## the reaction Co(EtCp)2* → Co(EtCp)* + (EtCp)* on Al/Co-terminated CoAl(110)
RPBE//rev-vdW-DF2 results
remark: DFT didn't follow the whole path; the reactant is unbound in this method, so this means little
energy barrier for the surface reaction from the adsorbed initial state: 1.05 eV

## Zn-doped zincblende AlN (6.25% cation substitution) with charge-compensating vacancies on 2.08% of the N sites, relaxed lattice parameters and positions (zero stress), one Al45Zn3N47 SQS, no configurational averaging
DFT-LDA results
remark: not checked against measurements
lattice parameter a: 4.361 Å

## amorphous phase of In-Ga-Zn-O with 10:1:1 cation stoichiometry, O atom (bonded to 3 In and 1 Zn; 3.06 Å from the defect) at an O vacancy holding two H (charge 0; as two H on metals; the missing O was bonded to 4 In; nearest metals In at 2.1 Å, In at 2.2 Å, In at 2.3 Å, In at 2.3 Å and In at 3.4 Å)
LAK on r²SCAN geometries results
remark: such values missed their lab check; a learned potential made the glass
C_Q(¹⁷O): 2.33 MHz

## S on W's site in free-standing monolayer WS2 (2H) under 4% biaxial tension
HSE06 hybrid DFT results
remark: a charge is only barely stable
stable defect charge q (EF = midgap): 0.00 e
maximum stable charge state: 0.00 e
lower limit of the stable charge-state range: -1 e